r2SCAN+rVV10 gives K3PdCl5 (P4/mbm) a mean Bader basin volume (K) of 20.8 Å³, a mean Bader basin volume (Pd) of 22.1 Å³ and a mean Bader basin volume (Cl) of 31.6 Å³. r2SCAN predicts that trigonal Ca3P2S8 (P-3m1, No. 164) has a mean Bader basin volume (Ca) of 14.9 Å³, a mean Bader basin volume (P) of 8.8 Å³ and a mean Bader basin volume (S) of 28.5 Å³. r2SCAN+rVV10 gives monoclinic K5BaZrAs4 (Cc, No. 9) a mean Bader basin volume (K) of 24.4 Å³, a mean Bader basin volume (Ba) of 31.2 Å³, a mean Bader basin volume (Zr) of 17.2 Å³ and a mean Bader basin volume (As) of 51.3 Å³. r2SCAN gives tetragonal FeSn4 (I4/mmm, No. 139) a mean Bader basin volume (Fe) of 14.6 Å³ and a mean Bader basin volume (Sn) of 26.4 Å³. r2SCAN predicts that cubic MgAuGe (F-43m, No. 216) has a mean Bader basin volume (Mg) of 6.2 Å³, a mean Bader basin volume (Au) of 30.3 Å³ and a mean Bader basin volume (Ge) of 22.8 Å³. r2SCAN predicts that tetragonal MgRh2In2 (P4/mbm, No. 127) has a mean Bader basin volume (Mg) of 7.2 Å³, a mean Bader basin volume (Rh) of 22.4 Å³ and a mean Bader basin volume (In) of 18.6 Å³. r2SCAN gives tetragonal ordered ZrIn0.8Ga0.2 (P4/mmm, No. 123) a mean Bader basin volume (Zr) of 18.0 Å³, a mean Bader basin volume (In) of 25.4 Å³ and a mean Bader basin volume (Ga) of 21.2 Å³. r2SCAN+rVV10 gives C8H14N2O5 (Cc) a mean Bader basin volume (C) of 6.9 Å³, a mean Bader basin volume (H) of 5.1 Å³, a mean Bader basin volume (O) of 17.1 Å³ and a mean Bader basin volume (N) of 14.0 Å³. r2SCAN predicts that La3CeNd2N6 (C2/m) has a mean Bader basin volume (La) of 19.9 Å³, a mean Bader basin volume (Ce) of 17.4 Å³, a mean Bader basin volume (Nd) of 18.1 Å³ and a mean Bader basin volume (N) of 16.2 Å³. r2SCAN predicts that Sc5SbS4 (Immm) has a mean Bader basin volume (Sc) of 11.2 Å³, a mean Bader basin volume (Sb) of 33.6 Å³ and a mean Bader basin volume (S) of 25.8 Å³. r2SCAN+rVV10 predicts that trigonal NiGa2Se4 (P-3m1, No. 164) has a mean Bader basin volume (Ni) of 11.5 Å³, a mean Bader basin volume (Ga) of 14.7 Å³ and a mean Bader basin volume (Se) of 29.2 Å³. r2SCAN gives tetragonal Sc3P2Se (I4/mmm, No. 139) a mean Bader basin volume (Sc) of 10.8 Å³, a mean Bader basin volume (P) of 27.9 Å³ and a mean Bader basin volume (Se) of 27.5 Å³. r2SCAN predicts that orthorhombic NiSbTe (Pmn2_1, No. 31) has a mean Bader basin volume (Ni) of 13.5 Å³, a mean Bader basin volume (Sb) of 24.9 Å³ and a mean Bader basin volume (Te) of 27.6 Å³. r2SCAN gives orthorhombic LaV3O9 (C222_1, No. 20) a mean Bader basin volume (La) of 18.8 Å³, a mean Bader basin volume (V) of 7.7 Å³ and a mean Bader basin volume (O) of 17.9 Å³. r2SCAN gives triclinic Cu8Au2Ga (P-1, No. 2) a mean Bader basin volume (Cu) of 11.6 Å³, a mean Bader basin volume (Au) of 18.2 Å³ and a mean Bader basin volume (Ga) of 12.8 Å³. r2SCAN gives monoclinic La3Mg7Cu4 (C2/m, No. 12) a mean Bader basin volume (La) of 26.7 Å³, a mean Bader basin volume (Mg) of 11.5 Å³ and a mean Bader basin volume (Cu) of 38.6 Å³. r2SCAN+rVV10 gives monoclinic La6Sb2As3Se (C2/m, No. 12) a mean Bader basin volume (La) of 23.6 Å³, a mean Bader basin volume (Sb) of 42.6 Å³, a mean Bader basin volume (As) of 36.3 Å³ and a mean Bader basin volume (Se) of 35.9 Å³. r2SCAN predicts that tetragonal MoFeRhPt (I-4m2, No. 119) has a mean Bader basin volume (Mo) of 13.1 Å³, a mean Bader basin volume (Fe) of 10.5 Å³, a mean Bader basin volume (Rh) of 15.2 Å³ and a mean Bader basin volume (Pt) of 17.7 Å³. r2SCAN+rVV10 gives orthorhombic RuBr2Cl2 (Cmmm, No. 65) a mean Bader basin volume (Ru) of 13.5 Å³, a mean Bader basin volume (Br) of 28.4 Å³ and a mean Bader basin volume (Cl) of 27.4 Å³. r2SCAN+rVV10 predicts that orthorhombic ordered Cd0.5Zn0.5Te0.5Se0.5 (I2_12_12_1, No. 24) has a mean Bader basin volume (Cd) of 23.0 Å³, a mean Bader basin volume (Zn) of 15.8 Å³, a mean Bader basin volume (Te) of 40.3 Å³ and a mean Bader basin volume (Se) of 33.3 Å³. r2SCAN+U gives K4Ce3VO8 (R-3m) a mean Bader basin volume (K) of 18.8 Å³, a mean Bader basin volume (Ce) of 17.2 Å³, a mean Bader basin volume (V) of 12.3 Å³ and a mean Bader basin volume (O) of 15.8 Å³. r2SCAN+rVV10 gives monoclinic RbAg2Sc3Te6 (C2/m, No. 12) a mean Bader basin volume (Rb) of 33.5 Å³, a mean Bader basin volume (Ag) of 21.8 Å³, a mean Bader basin volume (Sc) of 11.7 Å³ and a mean Bader basin volume (Te) of 42.9 Å³. r2SCAN+rVV10 gives La3Pd3Te4 (I-43d) a mean Bader basin volume (La) of 22.0 Å³, a mean Bader basin volume (Pd) of 20.6 Å³ and a mean Bader basin volume (Te) of 31.2 Å³. r2SCAN predicts that Y8Ru3Pt2 (Cmmm) has a mean Bader basin volume (Y) of 17.7 Å³, a mean Bader basin volume (Ru) of 32.3 Å³ and a mean Bader basin volume (Pt) of 39.7 Å³. r2SCAN+rVV10 gives orthorhombic C6H7BrO3 (P2_12_12_1, No. 19) a mean Bader basin volume (C) of 8.2 Å³, a mean Bader basin volume (H) of 5.0 Å³, a mean Bader basin volume (O) of 15.4 Å³ and a mean Bader basin volume (Br) of 33.7 Å³. r2SCAN predicts that monoclinic ZrAgZn (C2/m, No. 12) has a mean Bader basin volume (Zr) of 16.7 Å³, a mean Bader basin volume (Ag) of 20.7 Å³ and a mean Bader basin volume (Zn) of 17.1 Å³. r2SCAN+U predicts that orthorhombic Sr5MnFe4O10 (Fmmm, No. 69) has a mean Bader basin volume (Sr) of 15.7 Å³, a mean Bader basin volume (Mn) of 13.0 Å³, a mean Bader basin volume (Fe) of 12.7 Å³ and a mean Bader basin volume (O) of 13.5 Å³. r2SCAN predicts that BaPdIn5 (P4/mmm) has a mean Bader basin volume (Ba) of 25.5 Å³, a mean Bader basin volume (Pd) of 22.9 Å³ and a mean Bader basin volume (In) of 27.5 Å³. r2SCAN+rVV10 predicts that C7H5FO2 (P21/c) has a mean Bader basin volume (C) of 9.5 Å³, a mean Bader basin volume (H) of 5.2 Å³, a mean Bader basin volume (O) of 16.5 Å³ and a mean Bader basin volume (F) of 15.6 Å³. r2SCAN+rVV10 gives tetragonal In4Se (I4/m, No. 87) a mean Bader basin volume (In) of 25.1 Å³ and a mean Bader basin volume (Se) of 26.9 Å³. r2SCAN predicts that TiAu4Zn5 (P4/mmm) has a mean Bader basin volume (Ti) of 12.6 Å³, a mean Bader basin volume (Au) of 19.8 Å³ and a mean Bader basin volume (Zn) of 12.9 Å³. r2SCAN predicts that rhombohedral Zr3Ta2C5 (R-3m, No. 166) has a mean Bader basin volume (Zr) of 11.2 Å³, a mean Bader basin volume (Ta) of 11.2 Å³ and a mean Bader basin volume (C) of 13.2 Å³.